Computed values

formula & space group & case & theory & remark & result \\
\hline
zinc blende BP & - & - & r2SCAN+rVV10//rev-vdW-DF2 & not checked against measurements & enthalpy of formation at 298 K from α-boron and black phosphorus (harmonic approximation) -0.491 eV/atom \\
monoclinic HfO$_2$ & P2$_1$/c & manganese atom occupying a hafnium lattice site, charge +2, spin 5/2, about C1 symmetry, nucleus: O with 1 Mn at 2.05 Å and 2 Hf at 2.29 to 2.39 Å, 2.05 Å from the atom with the most spin & r2SCAN on HSE06 geometries & in a test radical the isotropic part was over 25% off the all-electron value & Fermi contact hyperfine coupling a$_{iso}$ of ¹⁷O -19.7 MHz; electron–nuclear dipolar coupling constant T for ¹⁷O (A∥ = A$_{iso}$ + 2T) -21.4 MHz \\
gas-phase dissociative electron attachment e⁻ + Si(vinyl)F2 → Si(vinyl)F + F⁻ & - & - & B2GP-PLYP-D3(BJ)//ωB97X-D3(BJ) & not checked against measurements & thermochemical threshold at 0 K 1.69 eV \\
Ir(111), with a quarter layer of O in fcc hollows (2×2) & - & C atom (bonded to F and 2 C, and to Ir of the surface; one of 2 alike) of intact adsorbed hexafluorobutadiene, coverage 0.98 per nm² & PBEsol ΔSCF on r2SCAN+rVV10 geometries & not checked against measurements; at best metastable, as a reacted form is lower; a bond of the surface opens & core-level C 1s binding-energy shift (relative to C bonded to 2 C and F in gaseous C4F6, after adding the adsorbate-free surface's work function) -2.04 eV \\
the gas-phase reaction Hf(CH3)2Cp2 + SiH(OSiH3)3 → Hf(Si(OSiH3)3)(CH3)2Cp + CpH & - & second reactant: a molecular model of a hydride; surface modeled: silica & ωB97M-V//ωB97X-D3(BJ) & - & Eckart tunnelling correction κ for the highest-energy TS at 100 °C 1; Eckart tunnelling correction κ for the highest-energy TS at 200 °C 1; Eckart tunnelling correction κ for the highest-energy TS at 300 °C 1; Eckart tunnelling correction κ for the highest-energy TS at 400 °C 1 \\
isolated neutral F–Fe diatomic system & - & lowest-energy spin-unrestricted solution found & scalar-relativistic r2SCAN & spin-contaminated, so the true ground state's may differ & 2M_S at R = 1.5 Å 3 \\
Si$_{28}$B$_6$P$_4$O$_{75}$ glass (a borophosphosilicate with Si, B and P in the atomic proportions 14:3:2) & - & reaction Si-O + NH3 → Si-NH2 + H-O of one molecule with one Si-O bond, for one reaction site picked to give a low-energy transition state, where O joining 1 P and 1 Si at 123° is displaced from Si bonded to 4 O, breaking a 1.66 Å bond & r2SCAN+rVV10 & this method missed its lab check on reaction energies; the glass is a bond-switching model; other bonds change too; includes a lasting rearrangement of the glass & product-state energy with the free molecule plus empty glass as the zero of energy (negative = more stable) -0.06 eV \\
Al(CH$_3$CH(CH$_2$)CH$_3$)(CH$_3$O) adspecies on the Al-terminated (110) surface of Al$_3$Ta & - & - & RPBE//rev-vdW-DF2 & the same calculation in rev-vdW-DF2 missed its lab check & formation energy referenced to solid Al and gas-phase CH$_4$, H$_2$O and H$_2$ 3.07 eV \\
anatase TiO$_2$ co-doped with 4 Sc and 4 Sb on Ti sites per 8 formula units & - & lowest-energy config. found, stress = 0, SG I$\bar{4}$m2 & DFT-PBEsol & not checked against measurements & lowest zone-center optical phonon frequency of the 24-atom cell without LO-TO splitting 58 cm^-1; highest optical phonon frequency at q = 0 (24-atom cell, no non-analytical correction) 775 cm^-1 \\
silicon adlayer on silicon-terminated TaSi$_2$(10$\bar{1}$2) & - & periodic surface cell of 1.53 square nanometres & RPBE//rev-vdW-DF2 & not checked against measurements; the surface itself rearranges & ΔE$_f$ per adsorbate at 11.8 nm^-2 vs. SiH$_4$(g) and H$_2$(g), mean 0.04 eV \\
β-Si$_3$N$_4$ & - & manganese atom occupying a silicon lattice site, charge -2, spin 5/2, about Cs symmetry, nucleus: N with 3 Si at 1.73 to 1.76 Å, 3.05 Å from the atom with the most spin & DFT-HSE06 & - & spin-up minus spin-down p occupation in the atom's PAW sphere 0.008 electrons \\
gas-phase transition state leading from IrCl(CO)$_2$ and H$_2$ to the oxidative-addition product IrH$_2$Cl(CO)$_2$ & - & reaction step 2 of 2 on the singlet potential energy surface & ωB97X-D3(BJ) & - & abs(ν$_{imag}$) 823 cm^-1; q$_{Hirshfeld}$ (first reactant fragment) -0.08 e \\
gaseous Ti(NMe2)3(NiPr2) & - & - & PBE0-D3(BJ) & - & permanent electric dipole moment 0.37 D; HOMO eigenvalue -5.59 eV; calculated ε$_{LUMO}$ − ε$_{HOMO}$ 5.15 eV; E$_{ZPE}$ 1154.9 kJ/mol; standard molar entropy at 298 K 695 J/(mol K); ω of the strongest IR band (harmonic) 2967 cm^-1 \\
amorphous 1:1:4 indium-gallium-zinc oxide & - & Ga atom (neighbours O at 1.82, 1.89, 1.89, 2.04 and 2.09 Å; nearest metal Zn at 2.84 Å; 2.35 Å from the defect) at interstitial H (charge 0; as H on metal; nearest metals Zn at 1.8 Å, Zn at 2.1 Å, Ga at 2.4 Å, Zn at 2.4 Å and Zn at 2.9 Å) & LAK on r2SCAN geometries & a learned potential made the glass; this form is never the stable one in HSE06 & l = 0 component of the spin population in the atom's PAW augmentation sphere -0.003 electrons; on-site p spin magnetisation within the PAW radius -0.005 electrons; d component of the site-projected spin magnetisation (PAW sphere) 0.000 electrons \\
CCN_ads → C2_ads + N_ads on aluminum-terminated Al$_3$Ti(110) & - & - & harmonic transition-state theory on r2SCAN+rVV10//rev-vdW-DF2 & the same calculation in rev-vdW-DF2 missed its lab check on barriers & lg(k$_{fwd}$/s⁻¹) at 200 °C -5.2; lg(k$_{fwd}$/s⁻¹) at 300 °C -2.0; lg(k$_{fwd}$/s⁻¹) at 400 °C 0.3; log₁₀(k_−1/s⁻¹), reverse step, per site with θ = 1 for each reacting adsorbate, T = 300 °C 0.2 \\
m-ZrO$_2$ (111) slab in vacuum (P21/c, 5 cation layers) & - & double-sided H$_2$O adsorption, 1 per side per 49 Å² cell & PBEsol on r2SCAN+rVV10 geometries & the same calculation in r2SCAN+rVV10 missed its lab check & surface energy per unit area (mean of both faces, relative to the crystal and free H2O at 0 K) 0.8 J/m^2; binding energy per adsorbed H$_2$O relative to the pristine film (negative for favorable binding) -1.570 eV \\